Mn2Ru5RhGa4 [Cm, No. 8] was studied in r²SCAN (remark: not the ground state), where its mean nearest-neighbour (NN) distance of rhodium for a coordination number of 8 equals 2.609 Å and its mean nearest-neighbour (NN) distance of ruthenium for a coordination number of 8 equals 2.592 Å.